DFT results

Q: What does PBEsol on rescaled r²SCAN geometries give for an additional O atom in a-Ti37Al27C36 (in one cell, at the highest saddle of the easiest endless path, with nearby atoms Al 1.80, Al 1.87, Ti 1.96, Ti 2.46 Å away, without zero-point energy) (remark: not checked against measurements; the glass itself settled at a site, which makes this unsure; a site's energy may be too low, if the glass itself settled; a most stable site has a host atom moved to another place, and a lower one may have been missed; for H in metallic glasses such barriers are mostly above the measured ones; a learned potential made the glass)?
A: The diffusivity activation energy (Ea) is 1.21 eV.

Task: estimate the RPBE on rescaled r²SCAN geometries result for an additional F atom in a-W2N (zero-point energy omitted, average of the model structures) (remark: not checked against measurements; the glass itself settled at a site, which makes this unsure; a most stable site has a host atom moved to another place, and a lower one may have been missed; a cell of the glass isn't fully settled; leaves out a cell with no converged saddle; for H in metallic glasses such barriers are mostly above the measured ones; a learned potential made the glass).
Answer: diffusivity activation energy (Ea) 2.64 eV

Task: estimate the PBEsol on rescaled r²SCAN geometries result for an additional O atom in a-TiSi (in one cell, at the highest saddle of the easiest endless path, with nearby atoms Si 1.70, Ti 2.05, Ti 2.21, Ti 2.44 Å away, without zero-point energy) (remark: not checked against measurements; a most stable site has a host atom moved to another place, and a lower one may have been missed; for H in metallic glasses such barriers are mostly above the measured ones; a learned potential made the glass).
Answer: diffusivity activation energy (Ea) 1.98 eV

Q: What does DFT (r2SCAN) give for an additional F atom in a-TiSi (in one cell, at the highest saddle of the easiest endless path, with nearby atoms Si 1.93, Ti 2.13, Ti 2.37, Ti 2.54 Å away, without zero-point energy) (remark: not checked against measurements; a site's energy may be too low, if the glass itself settled; a most stable site has a host atom moved to another place, and a lower one may have been missed; for H in metallic glasses such barriers are mostly above the measured ones; a learned potential made the glass)?
A: The diffusivity activation energy (Ea) is 2.01 eV.